Computed values

* Hf0.5Zr0.5O2/SiO2 gate stack on Si(001), O atom (bonded to 1 H at 0.97 Å, 1 Si at 1.70 Å and 1 Zr at 2.22 Å; bonded to the added H; 2.3 Å into the amorphous SiO2 from the SiO2/Hf0.5Zr0.5O2 interface nearest the channel's lower face) at interstitial H (charge +1; 2.8 Å into the amorphous SiO2 from the SiO2/Hf0.5Zr0.5O2 interface nearest the channel's lower face) in a stack: HSE06 ΔSCF (remark: atoms' shifts narrowly missed their lab check; one small model of the interface) core-level O 1s binding-energy shift (relative to the same atom without the defect) 3.03 eV
* orthorhombic Hf0.5Zr0.5O2(100)/amorphous SiO2 stack, O atom (bonded to 2 Si at 1.69 to 1.73 Å, 1 Zr at 2.47 Å and 1 Hf at 2.82 Å; 2.5 Å from the defect's centre; 0.3 Å into the amorphous SiO2 from the interface) at an O vacancy (charge +2; 0.4 Å into the orthorhombic Hf0.5Zr0.5O2 from the interface) in a stack: PBEsol ΔSCF on HSE06 geometries (remark: atoms' shifts narrowly missed their lab check; one small model of the interface; the alloy is an ordered stand-in) core-level O 1s binding-energy shift (relative to the same atom without the defect) 0.28 eV, initial-state part of the O 1s shift (relative to the same atom without the defect) 0.32 eV, final-state (screening) part of the O 1s shift (relative to the same atom without the defect) -0.04 eV
* hexagonal La2O3 [P-3m1], Zr on La's site next to interstitial H, charge -2, atom: O with 1 Zr at 2.13 Å and 4 La at 2.73 to 2.75 Å, 2.1 Å from the defect: r²SCAN ΔSCF (remark: such values missed their lab check) core-level O 1s binding-energy shift (relative to the same site in the perfect crystal) 0.30 eV, core-level O 1s binding-energy shift (relative to the mean over O's sites in the perfect crystal) 0.04 eV, initial-state part of the O 1s shift (relative to the same site in the perfect crystal) 0.25 eV, final-state (screening) part of the O 1s shift (relative to the same site in the perfect crystal) 0.05 eV
* a-HfO2/a-SiO2 stack, O atom (bonded to 1 H at 0.97 Å and 2 Hf at 2.13 to 2.23 Å; bonded to the added H; 2.2 Å into the amorphous HfO2 from the interface) at interstitial H (charge +1; 1.3 Å into the amorphous HfO2 from the interface) in a stack: PBEsol ΔSCF on HSE06 geometries (remark: atoms' shifts narrowly missed their lab check; one small model of the interface; includes a wider rearrangement of the stack) core-level O 1s binding-energy shift (relative to the mean line inside the amorphous HfO2 without the defect) 2.04 eV, initial-state part of the O 1s shift (relative to the mean line inside the amorphous HfO2 without the defect) 1.20 eV, final-state (screening) part of the O 1s shift (relative to the mean line inside the amorphous HfO2 without the defect) 0.84 eV
* SiO2/4H-SiC(11-20) stack, O atom (bonded to 1 H at 0.98 Å and 1 Si at 1.64 Å with an angle of 112°; bonded to the added H; 1.5 Å into the amorphous SiO2 from the interface) at an O vacancy with added H (charge -1; 0.8 Å into the amorphous SiO2 from the interface) in a stack: r²SCAN ΔSCF on HSE06 geometries (remark: atoms' shifts narrowly missed their lab check; one small model of the interface; its carriers may lie in a trap of the stack's own; the passivant doesn't stay bonded at the defect) core-level O 1s binding-energy shift (relative to the mean line inside the amorphous SiO2 without the defect) -2.20 eV
* amorphous Al2O3 on amorphous InGaZnO4, O atom (bonded to 3 Al at 1.77 to 1.88 Å; 4.1 Å from the defect's centre; 3.7 Å into the amorphous Al2O3 from the interface) at an O vacancy with added 2 F (charge 0; 2.4 Å into the amorphous Al2O3 from the interface) in a stack: r²SCAN ΔSCF on HSE06 geometries (remark: atoms' shifts narrowly missed their lab check; one small model of the interface) core-level O 1s binding-energy shift (relative to the mean line inside the amorphous Al2O3 without the defect) 0.52 eV
* hydroxylated (-111) surface of monoclinic HfO2 with 2.3 terminal and 2.3 bridging OH groups per nm², O atom (in C5CrO5; bonded to C; O-C 1.14 Å; one of 2 alike) of the adsorbed product of the step Cr(CO)6 → Cr(CO)5* + CO, areal coverage of 0.76 per square nanometer: HSE06 ΔSCF on r²SCAN+rVV10 geometries (remark: not checked against measurements; the product may have lower forms; less sure, as electrons probably drifted into a level that the hole pulls down) core-level O 1s binding-energy shift (relative to O bonded to C in gaseous Cr(CO)6) -0.96 eV
* amorphous oxide of In and Zn in the atomic ratio 2:1, O atom (neighbours Zn at 2.06 Å (which has 4 O), In at 2.17 Å (5 O), In at 2.18 Å (6 O), In at 2.18 Å (5 O); 3.25 Å from the defect) at an O vacancy (charge 0; the missing O was bonded to 3 In and 1 Zn; nearest metals In at 1.6 Å, Zn at 1.8 Å, In at 2.0 Å, In at 2.9 Å and In at 3.7 Å): r²SCAN ΔSCF (remark: not checked against measurements; a learned potential made the glass; includes a lasting rearrangement of the glass) core-level O 1s binding-energy shift (relative to its element's mean in the defect-free film) 0.04 eV